Simulation summary

We ran r2SCAN+rVV10 on a C atom (in C8H10O2Ru; bonded to 3 C and Ru; one of 2 alike) of the adsorbed product of the step Ru(dmbd)(CO)3 → Ru(dmbd)(CO)2* + CO* (dmbd = 2,3-dimethylbutadiene) on clean (0001) surface of cobalt (coverage 1.19 per nm²) (remark: the product may have lower forms) and found that its C-C bond length (min) is 1.42 Å, its max. C-C bond distance is 1.50 Å, its interatomic distance between bonded C and Ru atoms is 2.21 Å and its Δz above the uppermost heavy atom of the adsorbate-free surface is 4.1 Å.